[DFT (r2SCAN)] NiPdAs in P-62m, no. 189: interband part of Im ε(ω) at a photon energy of 3 eV = 12, interband part of Im ε(ω) at a photon energy of 5 eV = 6.4
[DFT (r2SCAN)] La8Cu2Zn in C2/m, no. 12: interband part of Im ε(ω) at a photon energy of 0.5 eV = 94, interband part of Im ε(ω) at a photon energy of 0.75 eV = 67, interband part of Im ε(ω) at a photon energy of 1 eV = 49, interband part of Im ε(ω) at a photon energy of 1.25 eV = 41, interband part of Im ε(ω) at a photon energy of 1.5 eV = 35, interband part of Im ε(ω) at a photon energy of 2 eV = 23